Calculated properties

GaInBN3 (space group Amm2) | rVV10 | formation enthalpy 0.00 eV atom⁻¹
RuLaBa₂O₆ (space group R3̄) | PBE | formation enthalpy -2.38 eV atom⁻¹
TaSnSe4, sheet | LDA | formation enthalpy -0.47 eV atom⁻¹
ordered InP₀.₅As₀.₅ (space group P3m1) | LDA (remark: doubtful: it includes the strain energy of another functional's geometry) | formation enthalpy -0.20 eV atom⁻¹
lithium nitridoferrate(III) (space group Ibam) | MACE-MPA-0 (machine-learned potential) | formation enthalpy -0.42 eV atom⁻¹
aluminum orthotantalate (space group P4̄m2) | LDA | formation enthalpy -3.17 eV atom⁻¹
HfZr2O6 (space group I4/mmm) | PBE | formation enthalpy -3.42 eV atom⁻¹
LiAgAl2Si2 (space group P-3m1) | PBEsol (remark: doubtful: it includes the strain energy of another functional's geometry) | formation enthalpy 0.09 eV atom⁻¹
GaN (space group P63/mmc) | PET-MAD-S 1.6+D3(BJ) (machine-learned potential) | formation enthalpy -0.13 eV atom⁻¹ [lab value: GaN (P63mc): formation enthalpy -160 kJ/mol]
Ni5CrO8 (space group R-3m) | PBE+U | formation enthalpy -1.28 eV atom⁻¹
FeTa₂Hf (space group P4/mmm) | LDA | formation enthalpy -0.07 eV atom⁻¹
ZrTiAs2 (space group P3m1), P3m1 order with 32% unlike pairs | PET-OMat-S (machine-learned potential) | formation enthalpy -1.02 eV atom⁻¹
InYN₂ (space group P3m1) | r²SCAN | formation enthalpy -0.99 eV atom⁻¹
Ga₆PdLi (space group P4/mmm) | MACE-MPA-0 (machine-learned potential) (remark: doubtful: it relaxed to a cell whose proportions differ from the given one's by over 8%) | formation enthalpy -0.26 eV atom⁻¹
cubic strontium difluoride (space group Fm3̄m) | r²SCAN | formation enthalpy -4.23 eV atom⁻¹ [lab value: formation enthalpy -1216.3 kJ/mol (298 K)]
NbTa₂HfN₄ (space group P3m1) | SCAN (remark: doubtful: it includes the strain energy of another functional's geometry) | formation enthalpy -1.00 eV atom⁻¹
Hf₃SrBa₂O₉ (space group P3̄m1) | r²SCAN (remark: doubtful: it includes the strain energy of another functional's geometry) | formation enthalpy -3.72 eV atom⁻¹
MoCrCSi (space group R3m) | r²SCAN | formation enthalpy -0.01 eV atom⁻¹
zirconium(I) chloride (space group P6₃mc) | LDA | formation enthalpy -1.13 eV atom⁻¹ [lab value: ZrCl (R-3m): formation enthalpy -63 kcal/mol (single crystal, 298.15 K)]
AlSi2TaO8 (space group I-4m2) | PBE | formation enthalpy -2.64 eV atom⁻¹
Mo₂Nb₃N₅ (space group C2/m) | PBE | formation enthalpy -0.63 eV atom⁻¹
MoRe₃O₁₂ (space group Cmmm) | PBEsol (remark: doubtful: it includes the strain energy of another functional's geometry) | formation enthalpy -1.80 eV atom⁻¹
In4Se3S (space group P3m1) | r2SCAN+D4 | formation enthalpy -0.68 eV atom⁻¹
TiW₃S₇Se (space group P3m1) | PBEsol (remark: doubtful: it includes the strain energy of another functional's geometry) | formation enthalpy -0.98 eV atom⁻¹